First-principles data

| formula | space group | case | method | remark | result |
|---|---|---|---|---|---|
| rhombohedral beta-CuSCN | - | Si atom occupying a N lattice site (Si_N) | r2SCAN with HSE06 band edges | - | luminescence band width at room temperature for capture of an electron by the defect with charge 0 0.43 eV |
| MgZn₇O₈ | P3m1 | Ce atom occupying a Zn lattice site (Ce_Zn), Wyckoff position 1b at (1/3, 2/3, 0.5) | r2SCAN with HSE06 band edges | further charges may be stable | PL FWHM (300 K, hole capture, initial charge +1) 0.46 eV |